Calculated properties

Q: What does r²SCANh give for Al₁₆Ag₁₅SbTe₈S₂₄ in P1 (spin polarisation off)?
A: The calculated electronic band gap is 1.8 eV.

Q: What does HSE give for Mg₉Sb₂Te₆ in P-3m1?
A: The calculated electronic band gap is 0.9 eV.

Task: estimate the r²SCANh result for RhInSc₆Bi₈Sr₁₆O₄₈ in P-1.
Answer: calculated electronic band gap 2.0 eV

Task: estimate the HSE result for yttrium arsenate in P2₁/c.
Answer: calculated electronic band gap 6.1 eV

Q: What does HSE give for Sn₂HfF₈ in C2/m?
A: The calculated electronic band gap is 5.1 eV.

Task: estimate the HSE result for BaLa2O4 in Cmcm.
Answer: calculated electronic band gap 4.0 eV

Task: estimate the HSEsol result for Mg7Be16Sb2Te23 in P1.
Answer: calculated electronic band gap 1.2 eV

Task: estimate the HSE result for Ti₂AlLiO₆ in R3.
Answer: calculated electronic band gap 4.9 eV

Q: What does HSE give for zinc selenite in Pnma?
A: The calculated electronic band gap is 5.2 eV.

Task: estimate the HSE result for dysprosium tantalate in C2/c (remark: 4f levels left out).
Answer: calculated electronic band gap 5.7 eV

Task: estimate the HSEsol result for beta-tungstic oxide in Pbcn.
Answer: calculated electronic band gap 2.7 eV
Experimentally, WO3 (P21/c) has a band gap of 2.7 eV (n-type).

Q: What does r²SCAN give for MnCo in P4/nmm?
A: The calculated electronic band gap is 0.0 eV.

Q: What does r²SCAN give for NaCl-type lanthanum arsenide?
A: The calculated electronic band gap is 0.1 eV.

Task: estimate the HSE result for InSbO₂F₄ in P2/c.
Answer: calculated electronic band gap 3.1 eV

Task: estimate the HSE result for MnZn2P2 in P-3m1.
Answer: calculated electronic band gap 0.7 eV

Task: estimate the r²SCAN result for Nb12InPbSi4C6 in P-6.
Answer: calculated electronic band gap 0.0 eV